First-principles data

Compound & Symmetry & System & Functional & Remark & Result \\
\hline
LaFeAl11 & P-1 & neutral H interstitial, 26-atom cell & OFR2 & - & density of states within about 0.4 eV of the Fermi energy 0.441 states/eV per atom \\
TiNb2Mo3 & Amm2 & (010) surface, 4.6 Å film & PET-MAD-S 1.6 (machine-learned potential) & - & surface energy γ 2.49 J/m^2 \\
MnFe2Al3 & - & thin (101)-oriented layer, about 8 Å thick ({310} on the underlying cubic axes), with Ga for the outermost Al & PBEsol & - & mean nearest-neighbour (NN) spacing 2.438 angstrom; thickness between the outermost atoms 7.193 angstrom; shortest interatomic distance between a substituted site and the remainder of the film 2.401 angstrom \\
monoclinic Co2Pt2Ni5 & C2/m & - & PBEsol+DMFT & - & largest long-lived d-shell local moment in the paramagnetic state 1.417 Bohr magnetons; largest instantaneous d-shell moment m_inst 1.822 Bohr magnetons; ratio of the quasiparticle effective mass to the band mass 2.862 \\
wurtzite-stannite Cu2ZnSnS4 & - & substitutional Nb impurity at the Sn site, 1 in 4 & PBE0 & doubtful & calculated largest spacing between adjacent energy levels near the Fermi level 1.763 eV \\
VW2B2 & P4/mbm & Ga substituting for B, 1 in 12 & r²SCAN+SOC & - & substitution energy 3.02 eV \\
monoclinic NbMoWPt2Si6 & Cm & - & OFR2 & - & density of states within about 0.4 eV of the Fermi energy 0.464 states/eV per atom \\
tetragonal Ag7Cu(1 1 0) & P4/mmm & 4.0 Å film & PBEsol & - & E_vac − EF 4.58 eV \\
orthorhombic La3ZnO6 & Cmc21 & neutral antisite Zn on the La sublattice (site 1 of 2), 40-atom cell, from the pure elements & optB88-vdW & doubtful: it includes the strain energy of another functional's geometry & defect formation energy 8.53 eV \\
hexagonal TiCu2Al & P63/mmc & - & r2SCAN & - & formation energy per atom -0.29 eV atom⁻¹ \\
tetragonal Mg2Au3Bi(1 0 1) & P4/mmm & 12.7 Å film & OFR2 & - & calculated band gap Eg 0.00 eV \\
orthorhombic Mg2GaPN4 & Pmn21 & - & MGGAC & - & calculated band gap Eg 3.53 eV \\
V5BGe3 & P63/mcm & Al substituting for B, 1 in 4 & HSE06 & - & density of states within about 0.4 eV of the Fermi energy 0.451 states/eV per atom \\
trigonal Pd2Ga2Al(11-20) & P-3m1 & 8.4 Å film & PBEsol & - & surface energy γ 1.30 J/m^2 \\
4Hb-TaS2 & - & substitutional Te impurity at the S site (site 1 of 2), 1 in 24 & rVV10 & - & density of states within about 0.4 eV of the Fermi energy 0.545 states/eV per atom \\
ZrTa5C6 & Cmmm & (010) surface, 13.4 Å film & r2SCAN & - & surface energy γ 1.65 J/m^2 \\
SrAg2GeS3Se & P1 & Te substituting for S (site 3 of 3), 1 in 12 & r2SCAN & - & cell parameter a 6.260 angstrom; unit-cell edge length b 6.270 angstrom; cell length c 6.344 angstrom; avg. dopant–NN distance (3 neighbors) 2.686 angstrom; change in average atomic volume 2.445 % \\
CaWO4 & I41/a & Zr substituting for Ca, 25% Zr & r2SCAN & doubtful: the moment doesn't fit the electron count, so bands are partly filled on this k-mesh & total magnetic moment per cell 1.259 Bohr magnetons; maximum site-projected spin moment 0.469 Bohr magnetons \\
Ge3Te4 & R-3m & Pb substituting for Ge (site 1 of 2), 1 in 12 & r²SCAN+rVV10+SOC & - & density of states within about 0.4 eV of the Fermi energy 0.498 states/eV per atom \\
cubic Ba2MgTeO6 & Fm-3m & substitutional W impurity at the Te site, 1 in 4 & r2SCAN & - & cell parameter a 8.131 angstrom; avg. dopant–NN distance (6 neighbors) 1.934 angstrom; change in average atomic volume -0.228 % \\
CuMoO4-III & - & substitutional Cd impurity at the Cu site, 1 in 4 & HSE06 & not the ground state & calculated largest spacing between adjacent energy levels near the Fermi level 3.004 eV; calculated ε(lowest unoccupied) − ε(highest occupied) 3.004 eV; total magnetic moment per cell 3 Bohr magnetons; maximum site-projected spin moment 0.774 Bohr magnetons \\
Co4Ni3 & Immm & - & PBEsol & - & polycrystalline longitudinal sound velocity 6.491 km/s; aggregate shear-wave velocity VS 3.557 km/s; Debye temperature (elastic) 541.0 K \\
Sc4SiGe3O14 & R-3m & - & OFR2 & - & calculated band gap Eg 3.74 eV \\
trigonal Sn2Pt2S5Se3 & P3m1 & substitutional Al impurity at the Pt site (next to 6 S), 1 in 6 & vdW-DF2 & - & substitution energy -1.55 eV \\
monoclinic VPt4 & C2/m & substitutional Hf impurity at the vanadium site, 1 in 6 & PET-OMat-S (machine-learned potential) & - & substitution energy -1.77 eV \\
orthorhombic LiIrSn4 & Fmmm & substitutional Ag impurity at the Li site, 1 in 4 & LDA & doubtful: it includes the strain energy of another functional's geometry & substitution energy 1.33 eV \\
trigonal VWN2 & P3m1 & substitutional Ni impurity at the vanadium site (site 3 of 3), 1 in 12 & r2SCAN & - & substitution energy 3.39 eV \\
trigonal In5Ga3Se8 & P3m1 & substitutional Zn impurity at the In site (site 5 of 5), 1 in 15 & HSE06+D3(BJ) & doubtful & total magnetic moment per cell 0.500 Bohr magnetons; maximum site-projected spin moment 0.082 Bohr magnetons \\
cubic Ba2LuWO6(1 1 0) & Fm-3m & 5.9 Å film & PBEsol & - & density of states within about 0.2 eV of the Fermi energy 0.499 states/eV per atom \\
trigonal Nb2W2S5Te3 & P3m1 & substitutional vanadium impurity at the Nb site (site 2 of 2), 1 in 6 & r²SCAN+D3(BJ) & doubtful & spin polarization near the Fermi level -25.66 %; total magnetic moment per cell 5.357 Bohr magnetons \\
Si2Te3 & - & sheet & HSE06 & doubtful & E_vac − EF 4.93 eV \\
hexagonal La3CrAl3Ge2(10-10) & P-62m & 18.6 Å film & r2SCAN & - & surface energy γ 1.06 J/m^2 \\